HSE06 hybrid DFT gives C on O's site next to Mg on Si's site in alpha-quartz SiO2 (P3221) (in its lowest form at each charge) (remark: the spin is unsure; its two charges lie on unlike sites or axes; not checked against measurements) a charge-state transition level (0/-) referenced to the VBM of 5.05 eV.